Calculated properties

Q: What does HSE06+D3 give for C1 O1 (#62) (external pressure of 2 GPa)?
A: The lattice parameter along the a axis is 7.271 Å, the b lattice parameter is 5.214 Å, the lattice parameter c is 3.538 Å, the ρ is 1.387 g/cm3, the average nearest-neighbour interatomic distance is 1.131 Å and the minimum first-shell coordination distance d_min of O is 1.131 Å.
As measured, C1 O1 (solid) at ambient pressure has a density of 0.929 g/cm³.